Computed values

We ran DFT (r2SCAN) on La2NiSi2 (C2/m) and found that its distance between the nearest nickel and silicon atoms is 2.40 Å, its distance between the nearest lanthanum and nickel atoms is 2.99 Å and its distance between the nearest lanthanum and silicon atoms is 3.00 Å.
When CoNiIr2 (Cm) is calculated with DFT (r2SCAN), the distance between the nearest cobalt and iridium atoms is 2.55 Å and the distance between the nearest nickel and iridium atoms is 2.55 Å.
We ran DFT (r2SCAN) on Cu2In2Hf3Se8 (No. 12) and found that its distance between the nearest copper and selenium atoms is 2.40 Å, its distance between the nearest hafnium and selenium atoms is 2.66 Å and its distance between the nearest indium and selenium atoms is 3.28 Å.
We ran DFT (r2SCAN) on V2GaN (No. 166) and found that its distance between the nearest vanadium and nitrogen atoms is 2.00 Å and its distance between the nearest vanadium and gallium atoms is 2.73 Å.
When La2NpS5 (No. 62) is calculated with DFT (r2SCAN), the distance between the nearest neptunium and sulfur atoms is 2.71 Å and the distance between the nearest lanthanum and sulfur atoms is 2.96 Å.
We ran DFT (r2SCAN) on CeVOTe2 (C2/m) and found that its distance between the nearest vanadium and oxygen atoms is 2.12 Å, its distance between the nearest cerium and oxygen atoms is 2.32 Å and its distance between the nearest vanadium and tellurium atoms is 2.71 Å.
When ZrTi2B6 (P6/mmm) is calculated with DFT (r2SCAN), the shortest B–B bond length is 1.72 Å, the distance between the nearest titanium and boron atoms is 2.43 Å and the distance between the nearest zirconium and boron atoms is 2.46 Å.
We ran r2SCAN+U on MnBO3 (No. 148) and found that its distance between the nearest boron and oxygen atoms is 1.38 Å and its distance between the nearest manganese and oxygen atoms is 1.93 Å.
When Y2I2Cl (No. 12) is calculated with r2SCAN+rVV10, the distance between the nearest yttrium and chlorine atoms is 2.70 Å and the distance between the nearest yttrium and iodine atoms is 3.09 Å.
We ran DFT (r2SCAN) on Sr2Pd4GeBi3 (No. 115) and found that its distance between the nearest palladium and bismuth atoms is 2.68 Å, its distance between the nearest palladium and germanium atoms is 2.68 Å and its distance between the nearest strontium and bismuth atoms is 3.58 Å.
We ran r2SCAN+U on Na2UPuBr8 (No. 10) and found that its distance between the nearest plutonium and bromine atoms is 2.83 Å, its distance between the nearest uranium and bromine atoms is 2.87 Å and its distance between the nearest sodium and bromine atoms is 2.94 Å.
We ran DFT (r2SCAN) on NpNiSn (Pnma) and found that its distance between the nearest nickel and tin atoms is 2.57 Å and its distance between the nearest neptunium and nickel atoms is 2.88 Å.
We ran DFT (r2SCAN) on Y3MgZn4 (R-3m) and found that its distance between the nearest yttrium and zinc atoms is 2.93 Å and its distance between the nearest magnesium and zinc atoms is 3.02 Å.
When Mg2Ag9Sn (No. 123) is calculated with DFT (r2SCAN), the shortest Ag–Ag bond length is 2.89 Å, the distance between the nearest magnesium and silver atoms is 2.90 Å and the distance between the nearest silver and tin atoms is 2.96 Å.
We ran DFT (r2SCAN) on LaCu2GaGe (No. 129) and found that its distance between the nearest copper and germanium atoms is 2.44 Å, its distance between the nearest copper and gallium atoms is 2.49 Å and its distance between the nearest lanthanum and germanium atoms is 3.20 Å.
When Y8P3OS4 (No. 166) is calculated with DFT (r2SCAN), the distance between the nearest yttrium and oxygen atoms is 2.63 Å, the distance between the nearest yttrium and phosphorus atoms is 2.73 Å and the distance between the nearest yttrium and sulfur atoms is 2.79 Å.